Relaxed structures from a DFT study of Si3N4 (P31c); α-Si3N4-type structure, in tension along [2-1-10]

They can include metastable forms, forms that only their symmetry keeps from distorting, and reference structures, such as a clean host or a free molecule. Many lattices were held, and may come from another functional.

The crystal (Si3N4), relaxed in RPBE with its tensile strain held at 12.5% and its other strains free:
{"group": "Cc", "cell": {"a": 8.825, "b": 13.087, "c": 5.59, "beta": 90.7}, "sites": [["N", "4a", 0.0071, 0, 0.9516], ["N", "4a", 0.1316, 0.4742, 0.4429], ["N", "4a", 0.1486, 0.198, 0.4336], ["N", "4a", 0.2155, 0.1749, 0.9254], ["N", "4a", 0.316, 0.0043, 0.6943], ["N", "4a", 0.3296, 0.3463, 0.1849], ["N", "4a", 0.3553, 0.3411, 0.6941], ["N", "4a", 0.4955, 0.1659, 0.6059], ["Si", "4a", 0.0246, 0.4633, 0.1691], ["Si", "4a", 0.1678, 0.2618, 0.153], ["Si", "4a", 0.2075, 0.0413, 0.9485], ["Si", "4a", 0.3026, 0.2115, 0.6528], ["Si", "4a", 0.3323, 0.4208, 0.4483], ["Si", "4a", 0.4661, 0.3688, 0.9526]]}

The crystal (Si3N4), relaxed in RPBE with its tensile strain held at 15% and its other strains free:
{"group": "Cc", "cell": {"a": 9.021, "b": 12.981, "c": 5.58, "beta": 90.81}, "sites": [["N", "4a", 0.0082, 0, 0.9522], ["N", "4a", 0.1308, 0.4735, 0.4444], ["N", "4a", 0.1483, 0.1985, 0.4337], ["N", "4a", 0.2153, 0.1755, 0.9254], ["N", "4a", 0.3148, 0.0061, 0.6926], ["N", "4a", 0.3288, 0.3471, 0.1834], ["N", "4a", 0.3564, 0.3409, 0.6942], ["N", "4a", 0.4949, 0.166, 0.6064], ["Si", "4a", 0.025, 0.464, 0.1703], ["Si", "4a", 0.1673, 0.2629, 0.1527], ["Si", "4a", 0.2071, 0.0408, 0.948], ["Si", "4a", 0.3028, 0.2101, 0.6524], ["Si", "4a", 0.3335, 0.4212, 0.4485], ["Si", "4a", 0.4667, 0.3682, 0.9527]]}

The crystal (Si3N4), relaxed in RPBE with its tensile strain held at 20% and its other strains free, with forces of up to 0.11 eV/Å left:
{"group": "Cc", "cell": {"a": 9.414, "b": 12.813, "c": 5.698, "beta": 90.36}, "sites": [["N", "4a", 0.013, 0.3471, 0.3795], ["N", "4a", 0.1298, 0.1942, 0.0561], ["N", "4a", 0.1829, 0.4728, 0.0514], ["N", "4a", 0.2014, 0.1695, 0.5532], ["N", "4a", 0.2596, 0.0306, 0.8363], ["N", "4a", 0.3094, 0.3471, 0.3246], ["N", "4a", 0.3618, 0.319, 0.8138], ["N", "4a", 0.4869, 0.4993, 0.0596], ["Si", "4a", 0.1363, 0.4418, 0.3381], ["Si", "4a", 0.1516, 0.2519, 0.3318], ["Si", "4a", 0.1761, 0.0335, 0.562], ["Si", "4a", 0.2906, 0.1751, 0.8338], ["Si", "4a", 0.3486, 0.4068, 0.0429], ["Si", "4a", 0.4521, 0.3644, 0.5598]]}

The crystal (Si3N4), relaxed in RPBE with its tensile strain held at 18.44% and its other strains free:
{"group": "Cc", "cell": {"a": 9.291, "b": 12.802, "c": 5.583, "beta": 91.0}, "sites": [["N", "4a", 0.0078, 0.0001, 0.9523], ["N", "4a", 0.1309, 0.4731, 0.4454], ["N", "4a", 0.1475, 0.1986, 0.4342], ["N", "4a", 0.2142, 0.1757, 0.9283], ["N", "4a", 0.3087, 0.0132, 0.6852], ["N", "4a", 0.3285, 0.3473, 0.1822], ["N", "4a", 0.358, 0.3384, 0.6945], ["N", "4a", 0.496, 0.1655, 0.6073], ["Si", "4a", 0.0295, 0.4649, 0.171], ["Si", "4a", 0.1669, 0.2637, 0.1545], ["Si", "4a", 0.2038, 0.0397, 0.9464], ["Si", "4a", 0.3031, 0.204, 0.6539], ["Si", "4a", 0.3387, 0.4197, 0.4495], ["Si", "4a", 0.4666, 0.3666, 0.9523]]}

The crystal (Si3N4), relaxed in RPBE with its tensile strain held at 18.12% and its other strains free:
{"group": "Cc", "cell": {"a": 9.266, "b": 12.819, "c": 5.583, "beta": 90.98}, "sites": [["N", "4a", 0.0075, 0.0002, 0.9522], ["N", "4a", 0.1309, 0.4732, 0.4452], ["N", "4a", 0.1476, 0.1984, 0.4345], ["N", "4a", 0.2144, 0.1756, 0.9281], ["N", "4a", 0.309, 0.0127, 0.6858], ["N", "4a", 0.3286, 0.3472, 0.1823], ["N", "4a", 0.3578, 0.3386, 0.6944], ["N", "4a", 0.4961, 0.1655, 0.6074], ["Si", "4a", 0.0295, 0.4648, 0.1707], ["Si", "4a", 0.1671, 0.2635, 0.1546], ["Si", "4a", 0.2038, 0.0398, 0.9465], ["Si", "4a", 0.3032, 0.2043, 0.654], ["Si", "4a", 0.3381, 0.4197, 0.4493], ["Si", "4a", 0.4665, 0.3667, 0.9522]]}

The crystal (Si3N4), relaxed in RPBE with its tensile strain held at 17.5% and its other strains free:
{"group": "Cc", "cell": {"a": 9.217, "b": 12.858, "c": 5.579, "beta": 90.94}, "sites": [["N", "4a", 0.0081, 0.0001, 0.9522], ["N", "4a", 0.1304, 0.4731, 0.4455], ["N", "4a", 0.148, 0.1987, 0.434], ["N", "4a", 0.2148, 0.1757, 0.9269], ["N", "4a", 0.3112, 0.0104, 0.688], ["N", "4a", 0.3284, 0.3475, 0.1825], ["N", "4a", 0.3574, 0.3397, 0.6945], ["N", "4a", 0.4955, 0.1657, 0.6071], ["Si", "4a", 0.0274, 0.4646, 0.1709], ["Si", "4a", 0.167, 0.2636, 0.1536], ["Si", "4a", 0.2051, 0.0401, 0.9469], ["Si", "4a", 0.3033, 0.2064, 0.6533], ["Si", "4a", 0.3366, 0.4205, 0.449], ["Si", "4a", 0.4669, 0.3672, 0.9525]]}

The crystal (Si3N4), relaxed in RPBE with its tensile strain held at 17.81% and its other strains free:
{"group": "Cc", "cell": {"a": 9.242, "b": 12.836, "c": 5.582, "beta": 90.96}, "sites": [["N", "4a", 0.0078, 0.0002, 0.9523], ["N", "4a", 0.1308, 0.4732, 0.4453], ["N", "4a", 0.1477, 0.1985, 0.4342], ["N", "4a", 0.2146, 0.1757, 0.9276], ["N", "4a", 0.3099, 0.0118, 0.6867], ["N", "4a", 0.3285, 0.3472, 0.1824], ["N", "4a", 0.3576, 0.339, 0.6945], ["N", "4a", 0.4959, 0.1657, 0.6072], ["Si", "4a", 0.0286, 0.4647, 0.1708], ["Si", "4a", 0.1671, 0.2635, 0.1542], ["Si", "4a", 0.2044, 0.0399, 0.9467], ["Si", "4a", 0.3032, 0.2051, 0.6536], ["Si", "4a", 0.3373, 0.42, 0.4492], ["Si", "4a", 0.4666, 0.367, 0.9523]]}
